First-principles data

A substitutional calcium impurity at the yttrium site paired with a substitutional nitrogen impurity at the oxygen site (CaY–NO) in bixbyite yttrium oxide (lowest-energy structure taken separately for each charge) was studied in r²SCAN (remark: the supercell may bias an open shell's anisotropy; not checked against measurements), where its biaxial strain coefficient of the defect formation energy ((001) plane, tensile positive), lowest value over all orientations, charge state +2, Fermi energy at the valence-band edge equals -118 meV/%, its (dE_f/dε_∥)_max over orientations, (001) biaxial strain, tension positive, q = +2, E_F = E_VBM equals -6 meV/%, its dE_f/dε for uniaxial stress ∥ [110] (ε > 0 in tension, q = +2, E_F = E_VBM, min. over orientations) equals -48 meV/% and its max ∂E_form/∂ε for [110] uniaxial stress, tension positive, maximum taken over orientations, charge state q = +2, ε_F = VBM equals 35 meV/%. Within r2SCAN ΔSCF on r2SCAN+rVV10 geometries, a Cl atom (in Cl3HMoO; bonded to Mo) of the adsorbed product of the step O-MoCl4* + H2O → O-MoCl3(OH)* + HCl (earlier: MoCl5 binds at O-H and loses Cl as HCl) on hydroxyl-covered monoclinic HfO2(-111) with OH densities of 2.3 nm⁻² (terminal) and 2.3 nm⁻² (bridging) (areal coverage of 0.76 per square nanometer) (remark: not checked against measurements; the product may have lower forms) is found to have a Cl 2p3/2 binding energy shift relative to Cl bonded to H in gas-phase HCl of -3.72 eV, a Cl 2p3/2 CLS in the initial-state approximation, relative to Cl bonded to H in isolated HCl molecules of -0.94 eV and a screening contribution to the Cl 2p3/2 binding energy shift with respect to Cl bound to H in gaseous HCl of -2.78 eV. the (V_O + S) complex near the SiO2/Si0.5Ge0.5(001) interface with Si0.5Ge0.5 coherently strained to Si (0.3 Å from interface 1 on the Si0.5Ge0.5 side) was studied in HSE06 (remark: one site in one model; not checked against measurements), where its passivation reaction energy (negative if exothermic) exchanging atoms with orthorhombic S8 (Fermi level at mid-gap of Si0.5Ge0.5) equals -1.88 eV and its passivation reaction energy (negative if exothermic) from H2S, releasing H2 (Fermi level at mid-gap of Si0.5Ge0.5) equals -1.46 eV. Within r2SCAN on PBEsol geometries, amorphous W60Si15C25 (a-W60Si15C25) (generated by melt quenching) (remark: a learned potential made the glass) is found to have a density of states at the Fermi level of 0.45 states/(eV atom). An In atom (neighbours O at 2.13, 2.14, 2.16, 2.19, 2.19 and 2.62 Å; nearest metal Ga at 3.04 Å; 1.94 Å from the defect) at an O vacancy (charge +2; the missing O was bonded to 1 In and 2 Ga; nearest metals In at 1.9 Å, Ga at 2.5 Å, Ga at 2.6 Å, Ga at 3.0 Å and Ga at 3.3 Å) in amorphous In-Ga-Zn oxide (In:Ga:Zn = 2:3:1) was studied in r²SCAN (remark: not checked against measurements; a learned potential made the glass; without the cell's charged background, about 0.2 eV higher per unit of positive charge; with the core hole its sign may differ), where its initial-state chemical shift of the In 1s binding energy from its mean in the defect-free film equals 0.52 eV and its initial-state In 1s core-level shift (CLS) from the same atom's binding energy in the pristine structure equals 0.34 eV. A surface Zr atom (bonded to 6 O, and to Co of the adsorbate; 1.1 Å below the adsorbate-free surface's top heavy atom) beside intact adsorbed CoCp(CO)2 on bare m-ZrO2(-111) surface (areal coverage of 0.75 per square nanometer) was studied in r2SCAN on r2SCAN+rVV10 geometries, where its initial-state Bader charge of Zr (no core hole) equals 2.62 e. Within HSE06 ΔSCF on r2SCAN+rVV10 geometries, a Ge atom (in Cl2Ge; bonded to 2 Cl, and to Ge of the surface) of reacted GeCl4 (split into Cl2Ge (on Ge) and 2 × Cl (on Ge)) on p(2×2) asymmetric-dimer reconstruction of clean Ge(100) (areal coverage of 0.78 per square nanometer) (remark: its lab check passed, but had no case like this; a 3p hole stands in for the 3d one; other products may be lower; less sure, as electrons probably drifted into a level that the hole pulls down) is found to have a binding energy E_b of the germanium 3d5/2 level with respect to the vacuum level of the surface without adsorbates (calibrated to one measured line) of 35.41 eV and a Ge 3d5/2 binding energy shift relative to the substrate peak of 1.59 eV. An O atom (bonded to 1 In and 3 Zn; 3.27 Å from the defect) at an O vacancy (charge 0; the missing O was bonded to 1 In and 2 Zn; nearest metals Zn at 1.6 Å, Zn at 1.6 Å, In at 1.9 Å, Zn at 3.3 Å and Zn at 3.4 Å) in amorphous In-Zn mixed oxide with a molar In-to-Zn ratio of 1:2 was studied in r²SCAN (remark: such values missed their lab check; a learned potential made the glass), where its C_Q (e²qQ/h) of ¹⁷O equals -2.20 MHz and its EFG asymmetry parameter η equals 0.75. The reaction SiHCl2* → SiHCl* + Cl* (decomposition of an adsorbed fragment; the group's Cl moves to a surface Si atom that is three or more bonds from its site, and its Si atom bonds to a surface Si atom that is two bonds from its site) at the two atoms of one dimer (Si-SiHCl2 and Si-H) on otherwise clean 2×1 surface of fully strained Si0.5Ge0.5(001) on Si, in-plane strain −2.0% (2.36 nm² slab cell) was studied in rev-vdW-DF2//r2SCAN+rVV10 (remark: r2SCAN+rVV10 missed its lab check on barriers; a state with two lone dangling bonds may have a lower, spin-polarized form; one random arrangement of the alloy), where its forward reaction barrier, E_a,fwd equals 0.59 eV and its reverse barrier height E_b,rev equals 0.88 eV. Within TASK, N on O's site near the interface of amorphous SiO2 on amorphous InGaZnO4 (model 2) (3.5 Å into the amorphous InGaZnO4 from interface 2) (remark: one site in one model; shallow levels aren't counted; includes a wider rearrangement of the stack; a charge that is stable in HSE06 wasn't tried in r2SCAN) is found to have a stable charge state at the VBM of amorphous InGaZnO4 of 3 e and a stable charge q with the Fermi energy at the amorphous InGaZnO4 conduction-band edge of -1 e. Within PBEsol on r2SCAN+rVV10 geometries, an unsupported ultrathin film of rutile-phase GeO2 (P42/mnm) consisting of 6 cation planes parallel to (100) (2×2 in-plane cell, uptake of 5 H2O per face per 51 Å²) (remark: not checked against measurements; some molecules are loosely bound and turn easily; sensitive to the arrangement of H) is found to have a magnitude of the vacuum-level offset between the two faces of 0.01 eV. Within PBEsol, perovskite BaTiO3 with 1 Y for Ba and 1 Al for Ti in 8 formula units (one quasi-random cell, stress-free, space group Cm, pseudocubic axes a ≤ b ≤ c) (remark: not checked against measurements) is found to have an a-axis lattice constant of 3.934 Å, a b lattice parameter of 3.934 Å, a lattice parameter c of 4.007 Å, a volume per formula unit of 62.01 Å^3, a mean bridging-anion bond angle between neighbouring octahedra of 173.1 degrees and a maximum deviation of the cell angles from 90° of 0.2 degrees. a single Al adatom at an A step (with a square microfacet) of Zr(0001) was studied in transition-state theory on RPBE with PBEsol's prefactor (remark: the same calculation in r2SCAN+rVV10 missed its lab check on barriers; the slab's magnetism may be an artefact), where its jump rate per path parallel to the step at its foot, 25 °C equals 64000 s⁻¹, its jump rate per path parallel to the step at its foot, 100 °C equals 2.4e+06 s⁻¹, its jump rate per path parallel to the step at its foot, 250 °C equals 1.5e+08 s⁻¹ and its jump rate per path parallel to the step at its foot, 400 °C equals 1.5e+09 s⁻¹. Within ωB97M-V/SMD//B3LYP-D4, the aqueous cleavage of the Si-Si bond of SiH2(NH2)-SiH3 (a cluster model of silicon-rich nitride) by F⁻ (plus 3 explicit H2O, etchant conc. 1 M, proceeding associatively) (remark: this method missed its lab check) is found to have a ΔG of the reactant complex vs. separated reactants (25 °C) of 32.0 kJ mol⁻¹, a ΔG‡(TS1) vs. separated reactants (Si–F formation, 25 °C) of 46.6 kJ mol⁻¹, a ΔG for forming the first intermediate, an adduct, from the separate reactants at 25 °C of 34.2 kJ mol⁻¹, a G(TS2) − G(separated reactants) for H transfer at 25 °C of 50.7 kJ mol⁻¹, a G(INT2, adduct) − G(separated reactants) at 25 °C of 35.8 kJ mol⁻¹ and a relative Gibbs energy of the third transition state (Si-O bond formation, 25 °C, separated reactants = 0) of 66.8 kJ mol⁻¹. Within PBEsol, the band of the Si-O stretch of O bonded to Hf and Si (mixed with the antisymmetric Hf-O stretch of O bonded to Hf and Si; the lower in wavenumber of 2 such; one mode per cell) at the reacting site after the step (O)2HfCl2* + H2O → (O)2HfCl(OH)* + HCl (earlier: HfCl4 binds at O-H and loses Cl as HCl, then the grafted group loses Cl as HCl to another O-H) on OH-terminated amorphous SiO2 (4.1 OH nm⁻²) (lateral cell size 1.5 nm²) (remark: such values missed their lab check in r2SCAN+rVV10; one small patch, and a learned potential made the glass; the product may have lower forms) is found to have a harmonic normal-mode frequency of 1002 cm-1. Within r²SCAN, an O vacancy with added NH near the interface of amorphous HfO2 on amorphous SiO2 (5.5 Å into the amorphous SiO2 from interface 1) (remark: one site in one model; shallow levels aren't counted) is found to have a stable charge state at the VBM of amorphous HfO2 of 1 e and a stable charge q with the Fermi energy at the amorphous HfO2 conduction-band edge of 0.00 e. A substitutional silver impurity at the zinc site paired with a substitutional indium impurity at the zinc site (AgZn–InZn) in wurtzite zinc oxide (charge +1, spin 1/2, about C1 symmetry, nucleus: O with 4 Zn at 1.97 to 2.01 Å, 3.06 Å from the atom with the most spin) was studied in HSE06, where its ¹⁷O HFC principal value A_ii (lowest in magnitude) equals -5.26 MHz, its ¹⁷O HFC principal value A_ii (second largest in magnitude) equals -5.31 MHz, its ¹⁷O A-tensor eigenvalue of largest magnitude equals -12.1 MHz and its core-polarization contribution to the ¹⁷O isotropic hyperfine coupling constant equals 1.66 MHz. the reaction AlH(hfac)* → Al(hfac)* + H* on Cu(111) (hfac: hexafluoroacetylacetonate) was studied in rev-vdW-DF2, where its d_TS(Al-H), breaking bond equals 2.04 Å, its magnitude of the TS imaginary frequency with the slab atoms held fixed equals 370 cm-1, its transition-state net Bader charge of the adsorbate equals 0.45 e and its ZPE(TS) − ZPE(reactant state) equals -0.07 eV. a 2H-decorated Si vacancy near the HfSiO4/Si(001) interface (at a depth of 3.1 Å in Si, measured from interface 1 between its upper (001) face and HfSiO4) was studied in r²SCAN (remark: one site in one model; includes a wider rearrangement of the stack; the defect moves or rebonds away from this site; not checked against measurements), where its passivation energy relative to H2 molecules (negative if exothermic) with the Fermi level at Si midgap equals -0.41 eV. Within transition-state theory on HSE06-D3(BJ)//r2SCAN+rVV10, the reaction OH* + MeOH → OMe* + H2O (surface group's replacement) on amorphous InGaZnO4 with 6.9 OH per nm² (1.16 nm² cell) (remark: not checked against measurements; one patch of a glass that a learned potential made; the barrier may be largely the molecule's release from another site; the products lie above the transition state) is found to have a base-10 log of the elementary-step rate constant, in s⁻¹, from the adsorbed initial state at 300 °C of 5.3 and a base-10 log of the elementary-step rate constant, in s⁻¹, from the adsorbed initial state at 400 °C of 6.1. Within ωB97M-V//r2SCAN+rVV10, the reaction Sn(tfac)* + F* + Htfac(g) → Sn(tfac)2* + HF(g) (tfac = trifluoroacetylacetonate) at a top Sn atom (originally bonded to 6 F) on SnF4 surface with (001) orientation (lateral cell area of 1.65 nm²) (remark: not checked against measurements) is found to have a ligand-uptake reaction energy of 0.03 eV. Within DD-RSH-CAM, a substitutional gold impurity at the germanium site (AuGe) in triclinic ordered GeSe0.25S0.75 [#2] (chemically ordered alloy, 2i lattice site, coordination shell of 2 S and 1 Se with mean radius 2.48 Å) is found to have a shortest Au–S separation, defect charge +1 of 2.38 Å, an off-center distance of the Au dopant, charge state +1 of 0.86 Å, a shortest Au–S separation, defect charge 0 of 2.35 Å, an off-center distance of the Au dopant, charge state 0 of 0.88 Å, a shortest Au–S separation, defect charge -1 of 2.32 Å and an off-center distance of the Au dopant, charge state -1 of 1.03 Å. An O atom (bonded to 4 Zn; 2.38 Å from the defect) at interstitial H (charge -1; as a hydroxyl; nearest metals Zn at 2.2 Å, Zn at 2.4 Å, Zn at 2.4 Å, Zn at 2.4 Å and Zn at 2.8 Å) in amorphous Ga-Zn mixed oxide with a molar Ga-to-Zn ratio of 1:5 was studied in LAK on r2SCAN geometries (remark: such values missed their lab check; a learned potential made the glass; it may ionize in a larger cell; metals trap two of the electrons, and in HSE06 such forms are almost never as stable as charge +1; includes a lasting rearrangement of the glass; the sign means little, as η is near 1), where its C_Q (e²qQ/h) of ¹⁷O equals -1.28 MHz. initially bare Si(100), with buckled dimers (p(2×2)), after adsorbing 5.1 I per nm² (1.18 nm² cell) was studied in rev-vdW-DF2//r2SCAN+rVV10 (remark: r2SCAN+rVV10 missed its lab check on level shifts), where its ΔV_vac relative to the unmodified surface, referenced to the bulk-like potential in the slab interior equals 0.14 eV.